Q: What does OFR2 give for WOs3P6Sb2 in Cm?
A: The density of states N(E) averaged over approximately E_F ± 0.4 eV is 0.339 states/eV per atom.

Task: estimate the DFT-r2SCAN result for Ta3CdN in Cmcm.
Answer: calculated energy gap 0.0 eV

Q: What does DFT (LDA) give for BaSrPb2S4 in P2/m (remark: doubtful)?
A: The hole conductivity effective mass (directional harmonic mean) is 0.314 m_e.

Task: estimate the DFT-PBEsol result for CoNiAu2Sn8 in Pmmm.
Answer: calculated energy gap 0.0 eV

Task: estimate the DFT-PBEsol result for L12 TiCo3 in Pm-3m (-1.5% strain applied along the [111] axis) (remark: doubtful).
Answer: unit-cell edge length a 3.521 Å, ρ 8.548 g/cm^3, first-shell Ti bond distance (max.) 2.499 Å and mean transverse strain ε_trans -0.341 %
In experiments on unstrained TiCo3 (cubic, Pm-3m), a = 3.613 Å.

Task: estimate the HSEsol result for MgZrCo2 in Fm-3m.
Answer: density of states N(E) averaged over approximately E_F ± 0.2 eV 0.088 states/eV per atom

Task: estimate the vdW-DF-cx result for MnIr2Al4 in R-3m.
Answer: atomic volume 15 Å^3/atom

Task: estimate the DFT-PBEsol result for Cu4Al in P213 ((001) biaxial strain, ε = +3%) (remark: doubtful).
Answer: Im(ñ) at 589 nm 4.157

Q: What does DFT-HSE06 give for MgGeZnSe3 in P3m1 (on the lattice of MgSnZnSe3)?
A: The calculated energy gap is 0.7 eV.

Q: What does rev-vdW-DF2 give for Sn2PtTe6 in P-3m1?
A: The atomic volume is 29 Å^3/atom.

Q: What does DFT-r2SCAN give for MoCrPt6 in P4/mmm (+3% biaxial strain in the (100) plane)?
A: The density of states N(E) averaged over approximately E_F ± 0.2 eV is 0.750 states/eV per atom, the spin polarisation near the Fermi level is 42.97 %, the highest spin moment of any atom is 3.581 μ_B, the E_strain is 23.96 meV atom⁻¹ and the average in-plane stress (tensile positive) is 7.938 GPa.

Q: What does AM05 give for NbRuCu in I4mm?
A: The atomic volume is 14 Å^3/atom.

Task: estimate the DFT-HSE06 result for NaSnCl3 in Pm.
Answer: atomic volume 34 Å^3/atom

Task: estimate the DFT-r2SCAN result for Cu3Ag3Sn2In2 in Pm.
Answer: formation energy 0.1 eV/atom

Q: What does r²SCAN+D3(BJ) give for C4HN5 in P21/c ((010) biaxial strain, ε = +2.4%)?
A: The calculated energy gap is 4.3 eV.

Task: estimate the DFT-HSE06 result for Si2SO3 in P1 (P1-type order, 42% pairs of dissimilar atoms).
Answer: ρ 2.232 g/cm^3, nearest-neighbor distance averaged over all atoms 1.698 Å, unit-cell edge length a 4.903 Å, unit-cell parameter b 5.275 Å and c lattice constant 9.295 Å